DFT results

When tetragonal Cu2STe (P4mm, no. 99) is calculated with PBE+D3(BJ), the electronic density of states near the Fermi level (within about 0.4 eV) is 0.554 states/eV per atom. We ran GGA-PBEsol on D022 NbGa3 and found that its electronic density of states near the Fermi level (within about 0.4 eV) is 0.196 states/eV per atom.